{"compound": "WC-type NbN", "space_group": "P-6m2", "system": "(11-20) surface, 8.8 Å film", "method": "AM05", "workfunction [eV]": 3.98, "experimental value": "NbN (phase not stated): work function 3.92 eV"}
{"compound": "Ta2S5", "space_group": "Pmmn", "system": "(010) surface, 14.6 Å film", "method": "PW91", "workfunction [eV]": 5.27}
{"compound": "PdAu4", "space_group": "C2/m", "system": "(001) surface, 18.0 Å film", "method": "revPBE", "workfunction [eV]": 4.74}
{"compound": "AlCuInMn(110) slab", "space_group": "No. 99", "system": "8.4 Å slab", "method": "PBE", "workfunction [eV]": 4.39}
{"compound": "ZrWS4", "system": "sheet", "method": "r2SCAN", "workfunction [eV]": 5.46}
{"compound": "Si", "system": "(001) film, about 10 Å thick", "method": "LDA", "workfunction [eV]": 4.55}
{"compound": "MoRu(11-20) slab", "space_group": "No. 187", "system": "6.9 Å slab", "method": "LDA", "workfunction [eV]": 4.46}
{"compound": "MoReS2Se2", "space_group": "Cm", "system": "sheet, 1 layer", "method": "PBE+D3(BJ)", "workfunction [eV]": 4.31}